Computed values

Q: What does HSEsol give for the (11-20) face of GeSi5 (P3m1) (7.8 Å thick hydrogen-passivated film)?
A: The theoretical electronic band gap is 1.80 eV.

Task: estimate the DFT-LDA result for the (100) face of tantalum niobium antimonide TaNbSb2 (Imm2) (thickness t = 3.7 Å).
Answer: surface formation energy 1.59 J m⁻²

Q: What does optB88-vdW give for the (11-20) face of scandium hafnium silicide ScHfSi (P63/mmc) (thickness t = 9.3 Å)?
A: The workfunction is 2.87 eV.

Q: What does GGA-PBE give for a neutral O vacancy (site 6 of 6) in Pb3ZrTi2O9 (Pmm2) (30-atom cell, from the pure elements)?
A: The defect formation enthalpy ΔH_f is 5.07 eV.